| formula | space group | observed | functional | net spin moment [Bohr magnetons per atom] |
|---|---|---|---|---|
| BaBiO<sub>2</sub>Br | I4<sub>1</sub>/amd | - | r²SCAN+rVV10 | 0.00 |
| Rb<sub>3</sub>VCl<sub>5</sub> | P2<sub>1</sub>/m | - | r²SCAN+rVV10 | 0.00 |
| La<sub>2</sub>SiCl<sub>2</sub> | P-3m1 | - | DFT-r2SCAN | 0.00 |
| Rb4CuO4 | P-1 | - | DFT-r2SCAN | 0.00 |
| KCoVO<sub>4</sub> | Cc | - | r²SCAN+U | 0.00 |
| Na2MnSn | P6/mmm | - | DFT-r2SCAN | 0.00 |
| NaSrBi | F-43m | - | DFT-PBE | 0.00 |
| NaSnP | P6<sub>3</sub>mc | - | optB86b-vdW | 0.00 |
| KCdAs | P-6m2 | - | r²SCAN+rVV10 | 0.00 |
| FeSi | Pm-3m | FeSi (phase not stated): saturation moment per atom = 0.1 μB (5 K, disordered alloy, per Fe atom, magnetisation measurements) | DFT-r2SCAN | 0.00 |
| Eu<sub>3</sub>SiO | Pnma | - | DFT-PBE | 4.20 |
| Rb<sub>2</sub>K<sub>2</sub>Nb<sub>4</sub>V<sub>2</sub>O<sub>17</sub> | P-3m1 | - | r²SCAN+rVV10 | 0.00 |